S3Se2Sn3Te (space group P3m1, #156) | r2SCAN+D3(BJ) | V/N: 25.6 Å3/atom
MoN (space group P6_3/mmc, #194), P = 3 GPa | GGA-PBEsol | bulk resistivity at room temperature: 14.2 micro-ohm cm
ordered Ca0.25Sr0.75S (space group P4/mmm, #123), biaxial ε_∥ = +3%, (100) plane | GGA-PBEsol | softest optical mode frequency at q = 0 (negative if unstable): 60.39 cm⁻¹ | mean clamped-ion dielectric constant: 4.852 | mean long-wavelength refractive index: 2.203
AuMg2Sc (space group P4mm, #99) | SCAN+rVV10 | electronic density of states near the Fermi level (within about 0.2 eV): 0.421 states/eV per atom
Al2Br2SSe (space group P-1, #2) | r2SCAN+D3(BJ) | softest optical mode frequency at q = 0 (negative if unstable): 44.42 cm⁻¹
AgAs2Ga3Se2 (space group P-4m2, #115) | LC-ωPBE | theoretical E_g^dir: 5.712 eV
TaMoZnPt (space group Pmmm) | r²SCAN | dimensionless electron–phonon coupling λ_el-ph: 0.526 | mean free path l_e of conduction electrons at 300 K: 4.638 nm
AsMgN4P (space group Cc, #9) | EV93 (remark: doubtful) | harmonic average of the effective mass of holes over crystal directions: 1.849 mₑ
Ni2Si2Zr (space group I4/mmm, #139) | GGA-PBEsol (remark: without LO-TO splitting) | maximum zone-center phonon frequency (no LO-TO splitting): 500 cm⁻¹
TaPt2S3Se3 (space group Cm) | r2SCAN+D3(BJ) | electronic density of states near the Fermi level (within about 0.4 eV): 0.414 states/eV per atom
Na3LiTe2 (space group P-4m2) | GGA-PBEsol | harmonic average of the effective mass of holes over crystal directions: 0.599 mₑ | Voigt–Reuss–Hill shear modulus: 10.98 GPa | E_Hill: 28.17 GPa | C11: 36.94 GPa | C12: 14.12 GPa
CdHg2Zn2Te5 (space group R3m) | GGA-PBEsol | V/N: 31.7 Å3/atom
K2YInO4 (space group P2/m) | MVS | average electron effective mass: 0.37 mₑ
AgAlCuS4Sc (space group I-4, #82) | GGA-PBEsol | V/N: 20.4 Å3/atom
Cl4LiY (space group C2/m, #12), +2% axial strain along [010] at fixed cross-section | LDA | theoretical E_g^dir: 3.798 eV
AlInNiPd (space group F-43m, #216) | SevenNet-l3i5 (machine-learned potential) | V/N: 15.2 Å3/atom
AuIrS2 (space group R-3m, #166) | GGA-PBEsol | formation energy from the elements: -0.36 eV per atom
cubic double perovskite MnO6Sr2W (space group Fm-3m, #225) | HSE12s | magnetization M: 0.50 Bohr magnetons per atom
Hf2PtV3 (space group R-3m, #166), uniaxial [0001] strain of +0.75% | HSE | softest optical mode frequency at q = 0 (negative if unstable): 108.8 cm⁻¹
GeMoO2 (space group C2/m, #12), biaxial ε_∥ = -1%, (010) plane | HSE (remark: doubtful) | electronic density of states near the Fermi level (within about 0.2 eV): 0.267 states/eV per atom | strain energy E_s: 2.590 meV per atom
BeSTe3Zn3 (space group Cm, #8) | MN15 | theoretical E_gap: 3.54 eV
TiC (space group P-6m2) | LDA (remark: without LO-TO splitting) | maximum zone-center phonon frequency (no LO-TO splitting): 433 cm⁻¹
AgAlCu (space group Fmmm, #69) | HSE | electronic density of states near the Fermi level (within about 0.2 eV): 0.255 states/eV per atom
AuF6Fe (space group R-3, #148) | r²SCAN | formation energy from the elements: -1.81 eV per atom
ordered Cd0.25Zn0.75O (space group R-3m, #166) | GGA-PBEsol | C33: 280.5 GPa | C44: 57.73 GPa | Poisson's ratio (Voigt–Reuss–Hill average): 0.346 | aggregate compressional wave velocity V_P: 5.864 km s⁻¹ | aggregate shear-wave velocity V_S: 2.846 km s⁻¹ | θ_D from elastic constants: 435.5 K
ordered Cd0.4Mg0.6S0.6Se0.4 (space group R3m, #160) | HSE (remark: without LO-TO splitting) | maximum zone-center phonon frequency (no LO-TO splitting): 371 cm⁻¹
chalcopyrite MgSiAs2 (space group I-42d), at 2 GPa | PET-MAD-S 1.6 (machine-learned potential) | V/N: 22.7 Å3/atom
BMgN2Na (space group I-4m2, #119), -2.25% axial strain along [001] at fixed cross-section | ωB97X | theoretical E_gap: 7.36 eV
η-Mn3N2, uniaxial [001] strain of -1.6% | HSE | theoretical E_gap: 0.00 eV
Cd4Hg2STe5 (space group P3m1, #156) | r2SCAN+D3(BJ)-ATM | V/N: 33.2 Å3/atom
A15 PtTa3 | LDA | V/N: 16.5 Å3/atom
GaSn2Ti6 (space group P-62m, #189) | OFR2 | V/N: 17.8 Å3/atom